With r2SCAN+rVV10 shifted to the HSE06 gap, we obtain for Pb9TiO11 (P4) a calculated energy difference ΔE (absorption onset minus band gap) of 0.67 eV, a direct absorption onset at α = 10 μm⁻¹ of 3.70 eV, an α at 589 nm (direct transitions only) of 0.00 per μm and a maximum theoretical PV efficiency for a 0.5-micrometer-thick absorber (direct absorption only) of 5.0 %.
Calculations on Ti2Pt3Zn2 (R-3m) with r2SCAN yield a ħω_p (intraband, unscreened) of 2.75 eV, a lowest principal unscreened plasma frequency of 2.28 eV, an energy of the lowest-lying plasmon of 13.47 eV, an absorptance averaged over the solar spectrum in the opaque limit of 47 %, a fraction of daylight transmitted by a 10-nm-thick film of 27 % and a hyperbolic window width of 0.00 eV.
Calculations on BaSr2RhO5 (Immm) with HSE06 yield a calculated lowest direct bandgap of 1.58 eV.
With r2SCAN, we obtain for Hf2Rh3Pt3 (Pmmm) a volume per atom of 15 A^3/atom.
With HSE06, we obtain for CdCr2PaO8 (I-4m2) a calculated lowest direct bandgap of 1.94 eV and a calculated energy gap including spin-orbit interaction of 1.89 eV.
Calculations on YAg5Ga7 (Imm2) with r2SCAN yield an average Y Bader charge of 1.64 e, an average Ag Bader charge of -0.34 e and an average Ga Bader charge of 0.01 e.
Calculations on the 119Sn Mössbauer effect in Ca2Au4ZnSn3 (P-4m2) with r2SCAN yield an average isomer shift relative to CaSnO3 or SnO2 of 1.80 mm/s.
Calculations on FrTaN2 (I-42d) with r2SCAN yield an EFG V_zz (N) of -2.23 ×10²¹ V/m², an asymmetry parameter of the electric field gradient at N of 0.01, a magnitude of C_Q(N) of 1.10 MHz and a highest N NQR frequency of 0.830 MHz.
Calculations on SmNiAs (P-6m2) with r2SCAN yield a Sm-5d N(E_F) per eV per Sm atom of 0.77, a Ni-3d N(E_F) per eV per Ni atom of 0.45, an As-4s N(E_F) per eV per As atom of 0.009 and an As-4p N(E_F) per eV per As atom of 0.21.
With r2SCAN, we obtain for Cs2Ti(IO3)6 (R-3) a K_0 of 26 GPa.
With r2SCAN, we obtain for BaCa5Zn4 (P4/mmm) a volume-normalised absorption cross-section of a small spherical particle in water over 400–700 nm of 39 μm²/μm³ and a volume-normalised absorption cross-section of a small spherical particle in water over 700–1350 nm of 6.6 μm²/μm³.
Calculations on Ba3MgZn3 (Cmcm) with r2SCAN yield an average Ba Bader charge of 1.00 e, an average Mg Bader charge of 0.78 e and an average Zn Bader charge of -1.26 e.
With r2SCAN, we obtain for BiMgIn2O6 (R3) a volume per atom of 13 A^3/atom.
Calculations on Sr2Cr2O7 (P-1) with r2SCAN+U yield a 3d-projected electron count per Cr site in the occupied bands of 3.9, a Cr 3d-band center vs. VBM (occupied states) of -4.86 eV, a 2p-projected electron count per O site in the occupied bands of 4.9 and an O 2p-band center vs. VBM (occupied states) of -3.95 eV.
With r2SCAN, we obtain for Mg2Rh2Ga3 (C2/m) a K_0 of 95 GPa.
With HSE06, we obtain for Li3BaSr2BiSb2 (Amm2) a calculated lowest direct bandgap of 1.36 eV, a calculated energy gap including spin-orbit interaction of 1.01 eV and a calculated lowest direct energy gap with spin–orbit effects of 1.01 eV.